Formula & Symmetry & Method & Formation energy [eV/atom] \\
\hline
WSbAsSe2 & P312, no. 149 & optB88-vdW & -0.29 \\
Sc2Fe3Co & P-43m, no. 215 & DFT (r2SCAN) & -0.24 \\